First-principles data

* interstitial-type O defect near the boundary of non-crystalline Al2O3 on non-crystalline In3GaZn2O8, 2.5 Å into the amorphous In3GaZn2O8 from interface 2, bonded to 1 Ga + 2 In + 1 Zn at charge +1, bonded to 3 In + 1 Zn at charge -2: HSE (remark: one site in one model; one charge is only metastable; the glass itself may hold the carrier; not converged with the cell's size; this method missed its lab check; includes rebonding) offset ΔQ of the potential energy minima in the configuration coordinate diagram, 0/-1 16.0 amu^½ Å
* 2H-WSe2 in P63/mmc, Ti on W's site, net spin 0 μB at charge 0 and 1 μB at charge -1: HSE (remark: the spin is unsure) generalized coordinate change ΔQ, charge states 0/-1 1.01 amu^½ Å, largest shift in atomic position between the relaxed 0 and -1 charge states 0.04 Å
* BN in F-43m, cubic, boron interstitial, spin-polarized, total moment 0 μB at charge state +1 and 1 μB at charge state 0, not the lowest-energy structure but a metastable one at charge state 0: r²SCAN generalized coordinate change ΔQ, charge states +1/0 0.87 amu^½ Å, largest shift in atomic position between the relaxed +1 and 0 charge states 0.19 Å
* nitrogen on the oxygen site near the interface of a-HfO2 on a-InGaZn4O7, distance to interface 2 = 1.7 Å, in a-HfO2, Hf coordination number 3: HSE (remark: one site in one model; a metastable level; includes a wider rearrangement of the stack; not converged with the cell's size; its depth differs with its charge; this method missed its lab check; includes rebonding) offset ΔQ of the potential energy minima in the configuration coordinate diagram, +3/+2 22.0 amu^½ Å
* hexagonal La2O3, substitutional copper on the lanthanum site, μ_tot(q = +1) = 1 μB, μ_tot(q = 0) = 0 μB: r²SCAN (remark: it has rearranged away from the named sites; the same atoms are lower as another defect) generalized coordinate change ΔQ, charge states +1/0 2.18 amu^½ Å, largest shift in atomic position between the relaxed +1 and 0 charge states 0.09 Å
* zinc-blende AlAs in F-43m, cubic, substitutional chromium on the aluminum site, μ_tot(q = 0) = 3 μB, μ_tot(q = -1) = 4 μB: r²SCAN generalized coordinate change ΔQ, charge states 0/-1 2.28 amu^½ Å, largest shift in atomic position between the relaxed 0 and -1 charge states 0.12 Å
* beta-Si3N4, substitutional carbon on the silicon site, μ_tot(q = -1) = 1 μB, μ_tot(q = -2) = 0 μB: HSE (remark: one charge is never the lowest (negative U)) generalized coordinate change ΔQ, charge states -1/-2 2.30 amu^½ Å, largest shift in atomic position between the relaxed -1 and -2 charge states 0.41 Å
* C in Fd-3m, Re on C's site, net spin 2 μB at charge +1 and 1 μB at charge 0: HSE generalized coordinate change ΔQ, charge states +1/0 0.19 amu^½ Å, largest shift in atomic position between the relaxed +1 and 0 charge states 0.01 Å